MACE-MPA-0 (machine-learned potential) predicts that Rb2Li2PbO4 (space group No. 12) has a bulk modulus of 57 GPa.

TM gives LaRhNiZn (space group No. 160) a formation energy of -0.39 eV per atom.

HSE06 predicts that Sr2PtAl (space group No. 160) (uniaxial [11-20] strain of +1%) has a density of states within about 0.2 eV of the Fermi level of 0.669 states/eV per atom, a mean Fermi velocity of 5.275 10⁵ m/s, an energy relative to the unstrained cell of 0.562 meV/atom and a uniaxial stress, positive in tension of 0.427 GPa.

PBEsol predicts that Pb2O3 (space group No. 14) (under 12 GPa) (remark: without LO-TO splitting) has a highest zone-center phonon frequency of 613 cm⁻¹.

r2SCAN+D4+SOC gives Sr2Ca2SbBiO (space group I4mm) (-2% uniaxial strain along [001]) a theoretical smallest direct gap of 0.825 eV.

r2SCAN predicts that PdCoSi2 (space group No. 4) has a mean distance from the Pd site to its 13 nearest neighbours of 2.657 Å.

r2SCAN gives In4AsPSb2 (space group No. 82) (+2% uniaxial deformation along [001], cell otherwise fixed) a mean distance to the nearest neighbour of 2.670 Å, a shortest distance from P to its first shell of neighbours of 2.601 Å and a longest distance from P to its first shell of neighbours of 2.601 Å.

PET-MAD-S 1.6 (machine-learned potential) predicts that MgPb4Se5 (space group Immm) has a volume of 27.8 Å³ per atom.

r2SCAN predicts that In2SnS5 (space group No. 1) has a volume of 29.9 Å³ per atom.

mBEEF predicts that NbPd (space group No. 123) has a volume of 15.8 Å³ per atom.

EAM (force field) gives Zr3W (space group Immm) a volume of 20.8 Å³ per atom.

vdW-DF2 gives Hf3Pt2SSe9 (space group P3m1) a volume of 26.6 Å³ per atom.

TM gives WPt2Cu (space group No. 123) (+0.75% equibiaxial strain in (100)) a volume of 14.3 Å³ per atom.

r2SCAN+SOC predicts that WRu3Si4 (space group No. 146) has a formation energy of -0.48 eV per atom.

SevenNet-l3i5 (machine-learned potential) gives AgCuCdSiTe4 (space group I-4) (+2% biaxial strain in the (110) plane) an energy relative to the unstrained cell of 4.721 meV/atom and a mean in-plane stress, positive in tension of 1.241 GPa.

PBEsol gives Pb3MgPtTe5 (space group No. 160) a volume of 28.9 Å³ per atom.